Simulation summary

1. FeBrCl (space group Cmc2_1), element: Fe: PBEsol+U+V (U and V by linear response) fundamental gap from Hubbard-corrected PBEsol (PBEsol+U+V) 2.99 eV